DFT results

transition state of the gas-phase reaction CoCp(CO)2 + SiCl(OSiH3)3 → CoCl(CO)2 + Si(OSiH3)3(cyclo[CHCHCHCHCH]), triplet path; second reactant: a molecular model of a chloride; surface modeled: silica by ωB97X-D3(BJ) => Si-C distance (forming bond) 2.28 Å, Si-C Mayer bond order (forming bond) 0.42
transition state of the gas-phase ligand exchange Ni(CH2CHCH2)Cp + SiH2Cl2 → NiCpCl + SiH2ClCH2CHCH2, singlet path by ωB97X-D3(BJ) (remark: spin-contaminated) => Si-C distance (forming bond) 2.13 Å, Si-C Mayer bond order (forming bond) 0.57
first transition state in the aqueous cleavage of the Si-C bond of Si(OH)3-C(SiH3)3 (a cluster model of SiC or SiCO) by OH⁻, 3 further explicit waters, etchant at 1 mol/L, associative path; at this point: Si-O forms by B3LYP-D4/C-PCM => Si-C distance (bond to the leaving group) 1.903 Å, magnitude of the imaginary frequency 181 cm-1, Si-O distance (forming bond) 2.352 Å, angle between the forming bond and the bond to the leaving group 180 degrees
complex between the products AlH(CH3)2 and Si(CH3)(NH2)3 of the gas-phase reaction of Al(CH3)3 with SiH(NH2)3, singlet; second reactant: a molecular model of a hydride on nitride; surface modeled: silicon nitride by ωB97X-D3(BJ) => Si-C distance (bond that the reaction forms) 1.85 Å, Si-C Mayer bond order (bond that the reaction forms) 1.18
first transition state in the aqueous cleavage of the Si-C bond of Si(OH)F2-CH2SiH3 (a cluster model of SiC or SiCO) by F⁻, 3 further explicit waters, etchant at 1 mol/L, associative path; at this point: Si-F forms by B3LYP-D4/C-PCM => Si-C distance (bond to the leaving group) 1.844 Å, magnitude of the imaginary frequency 151 cm-1, Si-F distance (forming bond) 2.342 Å, angle between the forming bond and the bond to the leaving group 82 degrees
second transition state in the aqueous oxidation of the Si-C bond of Si(OH)3-CH2SiH3 (a cluster model of SiC or SiCO) by H2O2 with F⁻, 3 further explicit waters, etchant at 1 mol/L, its parts already together, multistep oxidation; at this point: C-O forms, Si-C breaks, O-O breaks and H transfer by B3LYP-D4/C-PCM => Si-C distance (bond to the leaving group) 2.046 Å, magnitude of the imaginary frequency 586 cm-1
transition structure for formation of SiH2(CH3)2 and BH2CH3 via gas-phase ligand exchange of SiH(CH3)3 with BH3, singlet path by ωB97X-D3(BJ) => Si-C distance (breaking bond) 1.99 Å, Si-C Mayer bond order (breaking bond) 0.75, B-H distance (breaking bond) 1.21 Å, B-H Mayer bond order (breaking bond) 0.74, Si-H distance (forming bond) 2.01 Å, Si-H Mayer bond order (forming bond) 0.18
second transition state in the aqueous cleavage of the Si-C bond of Si(OH)3-CH2SiH3 (a cluster model of SiC or SiCO) by acid hydrolysis with H3O⁺, 6 further explicit waters, etchant at 1 mol/L, direct path with no adduct; at this point: Si-O forms and Si-C breaks by B3LYP-D4/C-PCM => Si-C distance (bond to the leaving group) 2.284 Å, magnitude of the imaginary frequency 114 cm-1, Si-O distance (forming bond) 3.096 Å, angle between the forming bond and the bond to the leaving group 178 degrees